First-principles data

isolated Pt atom adsorbed at the B-type ledge of Au(111) (triangular microfacet geometry) / r²SCAN+rVV10 (remark: the adatom is metastable, as it's lower once it enters or rearranges the surface) / nearest-neighbor Au distance at the step foot 2.57 Å / atoms-in-molecules (Bader) charge at the step foot -0.14 e / absolute Hirshfeld spin moment at the foot of the step 0.00 Bohr magnetons